| Crystal | Symmetry | Method | Enthalpy of mixing ΔH$_{mix}$ from the Pa$\bar{3}$ end members PdSe$_2$ and PtSe$_2$ [meV per atom] |
|---|---|---|---|
| PtPd$_3$Se$_8$ | R$\bar{3}$, #148 | MACE-MPA-0 (machine-learned potential) | -2.916 |